With DFT (r2SCAN), we obtain for Cr3Au5 in Cmmm, No. 65 (+3% (001) biaxial strain, out-of-plane dimension fixed) (remark: not the ground state) a net moment of 1.63 μB per atom.
Calculations on BaMn2Sn2 in I4/mmm, No. 139 with vdW-DF-cx yield a net moment of 0.00 μB per atom.